| Formula | Space group | Method | Result |
|---|---|---|---|
| CeCo2B2C | I4/mmm | GGA-PBEsol | ω_log 24.0 meV; λ⟨ω²⟩ 346 meV² |
| cubic Li2AgPb | No. 216 | GGA-PBEsol | ω_log 8.8 meV; London penetration depth λ_L in the clean limit 37 nm; ξ_0 (clean limit) 3365 nm; λ⟨ω²⟩ 138 meV² |
| hexagonal NaCa3N | No. 194 | GGA-PBEsol | ω_log 13.5 meV; λ⟨ω²⟩ 82 meV² |
| Ni5PdGaTe2 | I4mm | GGA-PBEsol | ω_log 10.4 meV; λ⟨ω²⟩ 52 meV² |
| Lu2Au3 | I4/mmm | GGA-PBEsol | ω_log 7.7 meV; λ⟨ω²⟩ 30 meV² |
| hexagonal molybdenum monoarsenide | No. 187 | GGA-PBEsol | ω_log 21.0 meV; λ⟨ω²⟩ 151 meV² |
| tetragonal Ti2TaGe | No. 123 | GGA-PBEsol | ω_log 17.5 meV; London penetration depth λ_L in the clean limit 60 nm; ξ_0 (clean limit) 372 nm; superconducting gap variation over the Fermi surface 106 %; λ⟨ω²⟩ 227 meV²; B_c(0 K) 11 mT |
| trigonal Ba2CuSi2P | No. 156 | GGA-PBEsol | ω_log 19.0 meV; London penetration depth λ_L in the clean limit 86 nm; ξ_0 (clean limit) 1462 nm; λ⟨ω²⟩ 233 meV² |
| CuAl4 | P4/mcc | GGA-PBEsol | ω_log 12.6 meV; London penetration depth λ_L in the clean limit 29 nm; ξ_0 (clean limit) 308 nm; superconducting gap variation over the Fermi surface 37 %; λ⟨ω²⟩ 277 meV² |
| hexagonal ThRh4Si6 | No. 187 | GGA-PBEsol | ω_log 11.7 meV; London penetration depth λ_L in the clean limit 81 nm; ξ_0 (clean limit) 115 nm; superconducting gap variation over the Fermi surface 45 %; λ⟨ω²⟩ 234 meV² |
| hexagonal BaAlGe | No. 194 | GGA-PBEsol | ω_log 7.2 meV; London penetration depth λ_L in the clean limit 82 nm; ξ_0 (clean limit) 45 nm; superconducting gap variation over the Fermi surface 32 %; λ⟨ω²⟩ 139 meV² |
| rhombohedral TbSc4S5 | No. 166 | GGA-PBEsol | ω_log 17.3 meV; London penetration depth λ_L in the clean limit 41 nm; ξ_0 (clean limit) 112 nm; superconducting gap variation over the Fermi surface 51 %; λ⟨ω²⟩ 305 meV² |